Calculated properties

Crystal  Case  Functional  Remark  Quadrupole coupling C_Q of ⁷¹Ga [MHz]
amorphous InGaZnO4 of low density (5.53 g/cm³)  Ga atom (bonded to 4 O; 3.71 Å from the defect) at an O vacancy holding one H (charge +1; as H on metal; the missing O was bonded to 1 Ga and 2 Zn; nearest metals Ga at 1.7 Å, Zn at 1.8 Å, Zn at 2.4 Å, Zn at 3.3 Å and Zn at 3.4 Å)  HSE06 on r²SCAN geometries  such values missed their lab check; a learned potential made the glass  25.6